DFT results

* platinum diselenide (P21/c, no. 14): PET-OMAD-S (machine-learned potential) (remark: doubtful: it includes the strain energy of another functional's geometry) heat of formation -0.28 eV atom⁻¹
* Zr4Li (C2/m, no. 12): GGA-PBEsol heat of formation 0.12 eV atom⁻¹
* TiSe5 (Cmcm, no. 63): PET-MAD-S 1.6+D3(BJ) (machine-learned potential) heat of formation -0.66 eV atom⁻¹
* Na2ScCrO4 (P2/m, no. 10): optB88-vdW (remark: doubtful: it includes the strain energy of another functional's geometry) heat of formation -2.79 eV atom⁻¹
* Zn3PdGa3Sn2 (P-62m): r2SCAN meta-GGA (remark: doubtful: it relaxed to a cell whose proportions differ from the given one's by over 8%) heat of formation 0.00 eV atom⁻¹
* In6AlP5Sb2 (R3m, no. 160): MS-B86bl heat of formation -0.16 eV atom⁻¹
* Sn3SeTe2 (C2/c, no. 15): vdW-DF2 (remark: doubtful: it includes the strain energy of another functional's geometry) heat of formation -0.29 eV atom⁻¹
* Sc2MnVO6 (R3, no. 146): GGA-PBEsol heat of formation -2.79 eV atom⁻¹
* Nb2WVS8 (Pmm2): DFT-LDA (remark: doubtful: it includes the strain energy of another functional's geometry) heat of formation -1.12 eV atom⁻¹
* Bi8TeSe3P2 (Pm, no. 6): r2SCAN+D3(BJ) heat of formation -0.09 eV atom⁻¹
* Pt2NiPdGe2 (P-4m2, no. 115): MACE-MPA-0 (machine-learned potential) heat of formation -0.36 eV atom⁻¹
* NiAuCo3In (P-6m2, no. 187): WC (remark: doubtful: it includes the strain energy of another functional's geometry) heat of formation 0.29 eV atom⁻¹
* HfTa2C (Cmmm, no. 65), Cmmm order with 44% unlike pairs: BEEF-vdW (remark: doubtful: it includes the strain energy of another functional's geometry) heat of formation -0.30 eV atom⁻¹
* molybdenum monoarsenide (Cmcm, no. 63): r2SCAN+SOC heat of formation -0.17 eV atom⁻¹
* Co3Al2Si (P4/mmm, no. 123), spins ferromagnetic: RPA@PBEsol (remark: doubtful: it includes the strain energy of another functional's geometry) heat of formation -0.45 eV atom⁻¹
* RbAlBiH (R3m, no. 160): r2SCAN meta-GGA heat of formation -0.35 eV atom⁻¹